Calculated properties

We ran r²SCAN on r²SCAN+rVV10 geometries on a free-standing (011) slab of nonpolar orthorhombic (Pbcn) HfO2 with 8 cation layers (3 adsorbed H2O per face per 38 Å² surface unit cell, indices based on a 4.9 × 5.7 × 5.2 Å unit cell) (remark: not checked against measurements; sensitive to the arrangement of H) and found that its magnitude of the vacuum potential step across the slab is 0.01 eV.
We ran r²SCAN+rVV10 on a freestanding (110)-oriented monoclinic Hf0.5Zr0.5O2 (P21/c) thin film with a thickness of 8 cation layers (Hf planes alternating with Zr planes, NH3 coverage: 1 per 38 Å² cell on each face) (remark: not checked against measurements; sensitive to the arrangement of H) and found that its magnitude of the vacuum potential step across the slab is 0.17 eV and its ionization energy shift with respect to the bare film (referenced to the bulk band edge, average of both faces) is -1.27 eV.
We ran PBEsol on r²SCAN+rVV10 geometries on a substrate-free SnO2 film (tetragonal rutile, P42/mnm) with (110) orientation and 4 layers of cations ((2×1) cell, 4 HF(ads)/43 Å² on each side) (remark: not checked against measurements; some molecules are loosely bound and turn easily; sensitive to the arrangement of H) and found that its magnitude of the vacuum potential step across the slab is 0.00 eV.
When a cubic ZnO (110) slab model (rock salt, Fm-3m, 10 cation layers, no substrate) ((2×2) cell, 5 H2O(ads)/51 Å² on each side) is calculated with PBEsol on r²SCAN+rVV10 geometries (remark: not checked against measurements; some molecules are loosely bound and turn easily; sensitive to the arrangement of H), the magnitude of the vacuum potential step across the slab is 0.01 eV.
We ran PBEsol on r²SCAN+rVV10 geometries on a freestanding (101)-oriented tetragonal ZrO2 (P42/nmc) thin film with a thickness of 8 cation layers (indices w.r.t. 3.6×3.6×5.2 Å cell, O swapped for 2 F on both sides, 4× per side per 45 Å²) (remark: not checked against measurements; it may have no barrier to the lower form; only metastable) and found that its magnitude of the vacuum potential step across the slab is 0.78 eV.